Formula, Space group, Case, Method, Remark, Result
w-aluminum nitride, -, "sulfur-vacancy pair (S_N–V_Al), N↑ − N↓ equivalent to 3 μB at q = +1 and 2 μB at q = 0", DFT-r2SCAN, the spin is unsure; such values missed their lab check, "lattice relaxation energy in charge state +1, starting from the relaxed structure of charge state 0 0.68 eV; Huang–Rhys factor on the q = +1 potential energy surface, starting from the q = 0 structure 10; ħω_eff, charge state q = +1, along the +1/0 configuration coordinate 57 meV; lattice relaxation energy in charge state 0, starting from the relaxed structure of charge state +1 0.53 eV; Huang–Rhys factor on the q = 0 potential energy surface, starting from the q = +1 structure 7.5; ħω_eff, charge state q = 0, along the +1/0 configuration coordinate 57 meV"
monoclinic gallium oxide, -, "rhenium at the gallium position, at the Ga site with 6 O neighbors (average distance 2.00 Å), spin moment 0 μB in the +4 charge state and 1 μB in the +3 charge state, with the +4 charge state in a metastable structure", DFT-r2SCAN, one charge would lose its carrier to a band; such values missed their lab check, "lattice relaxation energy in charge state +4, starting from the relaxed structure of charge state +3 0.86 eV; Huang–Rhys factor on the q = +4 potential energy surface, starting from the q = +3 structure 20; ħω_eff, charge state q = +4, along the +4/+3 configuration coordinate 34 meV; lattice relaxation energy in charge state +3, starting from the relaxed structure of charge state +4 0.95 eV; Huang–Rhys factor on the q = +3 potential energy surface, starting from the q = +4 structure 22; ħω_eff, charge state q = +3, along the +4/+3 configuration coordinate 36 meV"
baddeleyite-type hafnium oxide, -, "hafnium–oxygen divacancy (V_Hf–V_O), at the O site with 3 Hf neighbors (average distance 2.08 Å), spin moment 0 μB in the -2 charge state and 1 μB in the -3 charge state, with the -3 charge state in a metastable structure", DFT-HSE06, such values missed their lab check, "lattice relaxation energy in charge state -2, starting from the relaxed structure of charge state -3 1.46 eV; Huang–Rhys factor on the q = -2 potential energy surface, starting from the q = -3 structure 49; ħω_eff, charge state q = -2, along the -2/-3 configuration coordinate 26 meV; ħω_eff, charge state q = -3, along the -2/-3 configuration coordinate 26 meV"
bixbyite In2O3, Ia-3, "Ti on In's site next to a vacancy of In, on the In site with 6 O neighbours at a mean 2.18 Å and the In site with 6 O neighbours at a mean 2.19 Å, net spin 1 μB at charge +1 and 0 μB at charge 0", DFT-r2SCAN, one charge is never the lowest (negative U); a lower electronic state was found; such values missed their lab check, "lattice relaxation energy in charge state +1, starting from the relaxed structure of charge state 0 0.99 eV; Huang–Rhys factor on the q = +1 potential energy surface, starting from the q = 0 structure 30; ħω_eff, charge state q = +1, along the +1/0 configuration coordinate 29 meV; lattice relaxation energy in charge state 0, starting from the relaxed structure of charge state +1 1.24 eV; Huang–Rhys factor on the q = 0 potential energy surface, starting from the q = +1 structure 39; ħω_eff, charge state q = 0, along the +1/0 configuration coordinate 28 meV"